Calculated properties

* Al2CaSe4 in #66: r2SCAN+rVV10 effective electron mass in the a direction 0.26 m_e, c-axis electron effective mass 0.82 m_e, electron effective mass along [010] 1.4 m_e
* PdCs3Br5 in #127: r2SCAN+rVV10 shifted to the HSE06 gap absorption threshold for vertical transitions at α = 1 μm⁻¹ 2.94 eV, calculated offset of the absorption onset above the band gap 0.05 eV, absorption threshold for vertical transitions at α = 10 μm⁻¹ 3.44 eV, linear absorption coefficient (direct transitions, 589 nm) 0.00 per μm, theoretical maximum power conversion efficiency of a 0.5 μm thick solar cell from direct absorption 4.8 %
* HfZrN2 in R-3m: r2SCAN electric field gradient Vzz at Hf 1.94 ×10²¹ V/m², quadrupole asymmetry parameter for hafnium 0.00, Hf quadrupolar coupling constant CQ (absolute value) 158 MHz, highest-frequency Hf NQR line 33.9 MHz, electric field gradient Vzz at Zr -1.04 ×10²¹ V/m², quadrupole asymmetry parameter for zirconium 0.00
* PaNa2Se3 in #12: r2SCAN+rVV10 electron effective mass at 8° from [101] 5.6 m_e, electron effective mass at 7° from [10−1] 12 m_e, electron effective mass along [010] 21 m_e